Simulation summary

r²SCAN+rVV10 run on CdBeTe2 (Cm) finished: mh* along b = 0.17 m_0, mh* (25° from c*) = 0.62 m_0, mh* along [101̄] = 4.2 m_0
r2SCAN run on Na₆(PO₄)₂·H₂O (C2/c) finished: formation energy from the elements = -2.17 eV atom⁻¹
r2SCAN run on Y₅Cu₄Ag (P4/mmm) finished: elastic shear modulus = 35.6 GPa, modulus of elasticity in tension = 92.1 GPa, Poisson's coefficient ν = 0.29, crystallographic density Dx = 6.26 g cm⁻³, B = 74.2 GPa, elastic anisotropy (universal index) = 0.00
r²SCAN+rVV10 run on SrPtSb (I4₁md) finished: mean Bader effective charge QB of Sr = 1.44 e, mean Bader effective charge QB of Pt = -1.20 e, mean Bader effective charge QB of Sb = -0.25 e
r²SCAN shifted to the HSE06 gap run on La₄O₄Se₃ (Amm2) finished: refractive index n (λ → ∞) = 2.62, high-frequency dielectric constant ε∞ = 6.87, refractive index at 589 nm = 3.27, Δn(λ → ∞) = 0.973, double refraction for 589 nm light = 2.250, energy at which direct absorption first reaches 1 per micrometre = 2.28 eV
r2SCAN run on Y₄Pt₃ (R3̄) finished: Y 4d projected DOS at the Fermi level (states/eV per Y atom) = 0.73, Pt 5d projected DOS at the Fermi level (states/eV per Pt atom) = 0.11
r2SCAN run on Ti₃Mn₂Ga₃ (P6̄2m) finished: magnetisation μ0M = 0.34 T, spin polarization of the density of states at the Fermi level = 45 %
r2SCAN run on Cr₄AlSiC₂ (P6̄m2) finished: largest sphere-integrated spin magnetisation = 1.31 μ_B, E(best non-AM order) − E(best AM order) = -120 meV per magnetic atom
r²SCAN+rVV10 run on La3SbTe2 (C2/c) finished: ⟨V_Bader⟩(La) = 24.7 Å³, ⟨V_Bader⟩(Sb) = 44.3 Å³, ⟨V_Bader⟩(Te) = 43.1 Å³
r²SCAN+rVV10 shifted to the HSE06 gap run on KH₂SI (Pmma) finished: energy at which direct absorption first reaches 1 per micrometre = 5.04 eV, calculated absorption threshold measured from the band-gap energy = 0.07 eV, energy at which direct absorption first reaches 10 per micrometre = 5.68 eV, direct absorption coefficient at 589 nm = 0.00 per μm, η_max of an ideal 0.5 μm thick solar cell (direct transitions only) = 0.0 %
r2SCAN run on Gd6H2C3O (C2/m) finished: occupation n_5d per Gd atom = 1.9, mean energy of the filled gadolinium 5d states measured from the Fermi level = -2.72 eV, occupation n_4f per Gd atom = 7.0, mean energy of the filled gadolinium 4f states measured from the Fermi level = -4.80 eV, occupation n_1s per H atom = 1.2, mean energy of the filled hydrogen 1s states measured from the Fermi level = -5.15 eV
r2SCAN run on CaCu₂Al₂ (I4/mmm) finished: electronic DOS at the Fermi energy = 0.48 per eV per atom
r2SCAN run on La₆IrZn₅ (Cmmm) finished: mean Bader effective charge QB of La = 1.21 e, mean Bader effective charge QB of Ir = -2.09 e, mean Bader effective charge QB of Zn = -1.03 e
r²SCAN+U run on CaCoSnO₄ (Imma) finished: EFG Vzz (Ca) = -1.04 ×10²¹ V/m², Ca-site field-gradient asymmetry parameter = 0.25, size of the Ca NMR quadrupolar coupling CQ = 1.02 MHz, highest NQR transition frequency for Ca = 0.218 MHz, EFG Vzz (Co) = -10.3 ×10²¹ V/m², Co-site field-gradient asymmetry parameter = 0.41
r2SCAN run on Nb₃SnB₂ (P6₃/mmc) finished: real part of the dielectric function at 633 nm = 6.7, optical dielectric constant (imaginary part, 633 nm) = 20
r2SCAN run on BaCaHfSnO₆ (F4̄3m) finished: size of the O NMR quadrupolar coupling CQ = 2.46 MHz, highest NQR transition frequency for O = 0.686 MHz